rhombohedral ordered Hf<sub>0.5</sub>Ti<sub>0.5</sub>O<sub>2</sub> [R-3m] by DFT-PBE => volume 10.2 Å³ per atom